At the EV93 level, Mg2CdHgSeTe3 (Pm) shows a CBM effective mass of 0.16 m_0.
According to r²SCAN, AuSb3O6 (P2/m) (pressurized to 15 GPa) has a CBM effective mass of 1.41 m_0.
According to PBEsol, dolomite MgCaC2O6 (R-3) (remark: doubtful: two programs disagree under PBEsol) has a CBM effective mass of 1.85 m_0.
According to rVV10, C3H7PO2 (P-1) (pressurized to 3 GPa) (remark: doubtful) has a CBM effective mass of 2.96 m_0.
According to HSE06+D3, NbF5 (P4/n) has a CBM effective mass of 3.32 m_0.
At the r2SCAN+D3(BJ) level, C3H5AuFN (P21/m) (remark: doubtful) shows a CBM effective mass of 1.67 m_0.
According to HLE17, ordered In0.2Al0.8P0.2As0.8 (R3m) has a CBM effective mass of 0.12 m_0.
At the PBEsol level, ordered Hf0.5Zr0.5Mo2O8 (C2) ((001) in-plane biaxial strain of +1%) shows a CBM effective mass of 1.64 m_0.
At the GLLB-SC level, In4Ga2Se5S (P3m1) (at 8 GPa) (remark: doubtful) shows a CBM effective mass of 0.34 m_0.
According to PBEsol, BiAc2Li4K2Sb3 (Cm) (remark: doubtful) has a CBM effective mass of 0.60 m_0.
At the r2SCAN-L level, C2H4S2 (Pna21) (shear strain of +1.5% between the [010] and [100] directions) (remark: doubtful: the cell may not be fully relaxed) shows a CBM effective mass of 2.72 m_0.
At the HSE06+D3 level, SiCl2F3I (Cmce) (pressurized to 0.5 GPa) (remark: doubtful: it relaxed to a cell whose proportions differ from the given one's by over 8%) shows a CBM effective mass of 1.42 m_0.
According to r2SCAN+D3(BJ), HfSeHBr (R3m) has a CBM effective mass of 0.65 m_0.
According to EV93, Be4MgSSe4 (R3m) ((10-10) in-plane biaxial strain of +3%) has a CBM effective mass of 0.44 m_0.
According to vdW-DF3-opt2, C12H18Cd2Cl4N6Te2 (P-1) (remark: doubtful) has a CBM effective mass of 5.03 m_0.
According to PBEsol, Bi2ZnO4 (C2/m) (remark: doubtful) has a CBM effective mass of 0.85 m_0.